Formula; Space group; System; measured; Theory; Bulk modulus [GPa]
GaAlAsBi; I212121; on the lattice of GaAlAsSb; -; DFT (PBEsol); 67
Mg2HfGeO6; R3; -; -; MACE-MPA-0 (machine-learned potential); 143
Mg2ZrTiS6; R3; -; -; PET-OMAD-S (machine-learned potential); 75
Ge2Sn2S3Se; Cm; -; -; SevenNet-l3i5 (machine-learned potential); 33
D03 Fe3Si; -; -; -; DFT (PBE); 215
HfTiSe4; P-3m1; -; -; PBE+D3(BJ); 39
LiNiGa2; Fm-3m; -; -; DFT (LDA); 118
rock-salt HfN; Fm-3m; -; bulk modulus 260 GPa; DFT (r2SCAN); 292